Task: estimate the TM result for the (110) face of tetragonal intermetallic Hf4CuZn [P4/mmm, no. 123] (8.9-Å-thick slab) (remark: doubtful: it includes the strain energy of another functional's geometry).
Answer: surface formation energy 2.30 J/m²

Task: estimate the r2SCAN+SOC result for the (001) face of tetragonal intermetallic TiPd4 [I4/m, no. 87] (7.7-Å-thick slab).
Answer: surface formation energy 1.78 J/m²

Q: What does vdW-DF2 give for the (001) face of monoclinic calcium rhodium fluoride (Ca2RhF8) [C2/m, no. 12] (4.2-Å-thick slab) (remark: doubtful: it includes the strain energy of another functional's geometry)?
A: The surface formation energy is 0.48 J/m².

Q: What does DFT-LDA give for the (101) face of tetragonal strontium manganese antimonide (SrMnSb2) [P4/nmm, no. 129] (8.1-Å-thick slab) (remark: not the ground state; doubtful: it includes the strain energy of another functional's geometry)?
A: The surface formation energy is 0.60 J/m².